Simulation summary

Within HSE06 ΔSCF on r2SCAN+rVV10 geometries, a surface Ga atom (bonded to 5 O; 4.4 Å below the adsorbate-free surface's top heavy atom) beside reacted GaCl3 (split into Cl2Ga (on O) and Cl (on Zn)) on a-InGaZnO4 with OH coverage of 6.9 nm⁻² (coverage 0.86 per nm²) (remark: its lab check passed, but had no case like this; one small patch, and a learned potential made the glass; the surface is metastable, as it has a lower form; other products may be lower) is found to have a Ga 2p3/2 BE shift from the substrate signal of 0.21 eV.